Computed values

Task: estimate the r2SCAN result for a regular Si atom (as a self-trapping site) near the interface of HfO2/SiO2 on Si(110) (0.9 Å into the amorphous SiO2 from interface 2, the first interface of SiO2 with HfO2, at a site bonded to 4 O, Fermi level at the VBM of Si) (remark: one site in one model; not checked against measurements).
Answer: formation energy from the neutral site as built (charge 0) 0.00 eV